First-principles data

Within HSE06 hybrid DFT, substitutional Mg on the B site in hexagonal boron nitride (at the measured lattice, charge +1, spin 1, about C3v symmetry, nucleus: B with 3 N at 1.44 to 1.45 Å, 3.43 Å from the atom with the most spin, mean of 3 alike) (remark: in a test radical the isotropic part was over 25% off the all-electron value) is found to have a principal ¹¹B hyperfine value (smallest in size) of -0.28 MHz, a principal ¹¹B hyperfine value (middle in size) of -0.31 MHz, a principal ¹¹B hyperfine value (largest in size) of 0.64 MHz and a core-polarization part of the isotropic ¹¹B hyperfine coupling of 0.00 MHz.